DFT results

At the AM05 level, calcium magnesium oxide (space group P4/nmm) (remark: without LO-TO splitting) shows a top optical phonon of 674 cm-1.
According to B1WC, Ba2RuInO6 (space group Fm-3m) (+1% biaxial strain in the (111) plane) (remark: not the ground state) has a theoretical band gap of 2.07 eV.
At the BLYP level, Ba<sub>2</sub>LaFeO<sub>6</sub> (space group Fm-3m) (remark: not the ground state) shows an energy of formation of -2.70 eV/atom.
At the rev-vdW-DF2 level, Al<sub>5</sub>P<sub>4</sub>Sb (space group Imm2) shows a mean electron mass of 0.32 m_e.